First-principles data

Sr2HfGeO6 (Fm-3m)
functional: GGA-PBE
total (electronic + ionic) dielectric constant: 31.1

3R-CuO<sub>2</sub>Rh, [0001]–[1-100] shear strain: +0.75%
functional: GGA-PBEsol
remark: doubtful
total (electronic + ionic) dielectric constant: 13.4

wurtzite AlSb (No. 186)
functional: LDA
remark: doubtful
total (electronic + ionic) dielectric constant: 12.9
experimental value: AlSb (F-43m): static permittivity = 11 (300 K)

ScInAl2N4 (I-4)
functional: GGA-PBEsol
total (electronic + ionic) dielectric constant: 10.9

zinc-blende AlP (F-43m)
functional: GGA-PBEsol
total (electronic + ionic) dielectric constant: 10.4
experimental value: static permittivity = 9.8 (300 K)

K2PdC2 (P-3m1)
functional: GGA-PBEsol
total (electronic + ionic) dielectric constant: 11.3

rhombohedral AlN<sub>3</sub>Sc<sub>2</sub> (No. 146), at the lattice parameters of Ga<sub>2</sub>AlN<sub>3</sub>
functional: GGA-PBE
total (electronic + ionic) dielectric constant: 11.1

cubic RbCdF3 (Pm-3m)
functional: GGA-PBEsol
total (electronic + ionic) dielectric constant: 17.0